Computed values

When Zn$_2$KAs$_2$ (P$\bar{3}$m1, trigonal) is calculated with DFT-r2SCAN, the shear modulus is 9 GPa and the Young's modulus is 26 GPa. When YKSe$_2$ (Fd$\bar{3}$m, cubic) is calculated with DFT-r2SCAN, the shear modulus is 29 GPa and the Young's modulus is 71 GPa. We ran DFT-r2SCAN on VThS$_3$ (Pnma, orthorhombic) and found that its shear modulus is 44.4 GPa and its Young's modulus is 114 GPa. We ran DFT-PBE on V$_{12}$S$_7$ (P$\bar{6}$, hexagonal) and found that its shear modulus is 92.8 GPa and its Young's modulus is 239 GPa. We ran DFT-r2SCAN on NiScSi$_3$ (Cmmm, orthorhombic) and found that its shear modulus is 88 GPa and its Young's modulus is 216 GPa. When SnPtLa (Cmc2$_1$, orthorhombic) is calculated with DFT-r2SCAN, the shear modulus is 30 GPa and the Young's modulus is 81 GPa. When NiCoU (Cmcm, orthorhombic) is calculated with DFT-r2SCAN, the shear modulus is 49 GPa and the Young's modulus is 131 GPa. When LaTe (P6$_3$/mmc, hexagonal) is calculated with DFT-r2SCAN, the shear modulus is 25 GPa and the Young's modulus is 66 GPa.